{"compound": "wurtzite GaN", "space_group": "P63mc, no. 186", "system": "Sc(Ga)–Va(Ga) complex, charge 0, spin 3/2, about Cs symmetry, nucleus: Ga with 4 N at 1.93 to 1.94 Å, 1.94 Å from the atom with the most spin, mean of 2 alike", "method": "r2SCAN on HSE06 geometries", "remark": "the isotropic part lacks core polarization; in a test radical the isotropic part was over 25% off the all-electron value", "isotropic ⁶⁹Ga hyperfine coupling a [MHz]": -33.2, "axial ⁶⁹Ga hyperfine coupling b (A∥ = a + 2b) [MHz]": 1.16}
{"compound": "β-Ga2O3", "space_group": "C2/m, no. 12", "system": "Ge(Ga)–O(i) complex, charge 0, spin 1/2, on the Ga site with 4 O at a mean 1.84 Å, about C1 symmetry, nucleus: Ga with 6 O at 1.93 to 2.07 Å, 2.89 Å from the atom with the most spin", "method": "HSE06", "remark": "this charge is never the stable one; the isotropic part lacks core polarization", "isotropic ⁶⁹Ga hyperfine coupling a [MHz]": -23.9, "axial ⁶⁹Ga hyperfine coupling b (A∥ = a + 2b) [MHz]": -0.53}